Calculated properties

Q: What does r2SCAN meta-GGA give for Mg8GaSn2 (C2/m, No. 12)?
A: The density of states at the Fermi level is 0.35 per eV per atom.

Q: What does r²SCAN+rVV10 give for Ag6SnTe4 (Fmm2, No. 42)?
A: The density of states at the Fermi level is 0.007 per eV per atom.